Simulation summary

| Formula | Space group | Case | Functional | Remark | Result |
|---|---|---|---|---|---|
| monoclinic ordered In₀.₅Ga₀.₂₅Al₀.₂₅Sb₀.₅As₀.₅ | Cm | - | r2SCAN | - | calculated electronic band gap 0.3 eV |
| monoclinic C₆H₁₂N₂Te₄Sn | C2/c | - | rVV10 | without LO-TO splitting | highest optical phonon frequency at Γ 3048 cm⁻¹ |
| cubic Bi₂CdGa | Fm3̄m | - | r2SCAN | - | heat of formation 0.2 eV/atom |
| trigonal Au₃BiIn | P3m1 | +3% biaxial strain in the (0001) plane | HSE06 | - | calculated electronic band gap 0.0 eV |
| monoclinic Mn₆Mo₂NbSi₃ | C2/m | - | SevenNet-l3i5 (machine-learned potential) | - | lowest Γ-point phonon frequency excluding acoustic modes (imaginary reported as negative) 61.06 cm⁻¹ |
| Ni2CuSn | Fm-3m | -0.75% uniaxial strain along [001] | r2SCAN | - | ρ_calc 9.585 g/cm³; mean nearest-neighbour distance 2.564 angstrom; shortest Cu–neighbor distance in the first coordination shell 2.564 angstrom; longest Cu–X distance (X = first-shell neighbor) 2.564 angstrom; avg. transverse strain ε_T 0.366 % |
| monoclinic Au₂HgSSe₃Si | Cm | - | PET-MAD-S 1.6 (machine-learned potential) | without LO-TO splitting | highest optical phonon frequency at Γ 492 cm⁻¹ |
| tetragonal AuHf₈Ru₃ | P4/mmm | - | r2SCAN | - | density of electronic states g(E) within roughly 0.4 eV on either side of the Fermi level 0.791 states/eV per atom; shear modulus (VRH average) 78.18 GPa; Young's modulus (Voigt–Reuss–Hill average) 200.2 GPa; elastic modulus C11 290.4 GPa; elastic modulus C13 105.3 GPa; elastic modulus C33 223.6 GPa |
| hexagonal AsAuCa | P6₃mc | - | SevenNet-l3i5 (machine-learned potential) | - | elastic modulus C44 16.65 GPa; ν_H 0.333; longitudinal wave speed c_L in a polycrystal 3.188 km/s; v_t (polycrystal) 1.595 km/s; elastic Debye temperature θ_D 187.7 K |
| trigonal Al₂As₅In₄N | P3m1 | - | PBEsol | - | V/N 24 Å³ per atom |
| monoclinic I₃N₃W₂ | Pm | - | rVV10 | doubtful | density of electronic states g(E) within roughly 0.2 eV on either side of the Fermi level 0.442 states/eV per atom |
| monoclinic ordered MoTe₁.₂₅S₀.₇₅ | Cm | - | HSE06 | - | calculated direct band gap 1.384 eV; harmonic mean of the directional hole effective masses 2.043 m0 |